HISS predicts that H interstitial in amorphous InGaZnO$_4$ (mean over sites) (remark: a learned potential made the glass; not checked against measurements; some of its traps are shallow in r2SCAN, and may ionise in a larger cell) has a (1+/1-) transition level below the conduction band of -0.41 eV and an E$_{CBM}$ − ε(+1/-1), with any energy-lowering hop made in each charge state of -0.42 eV.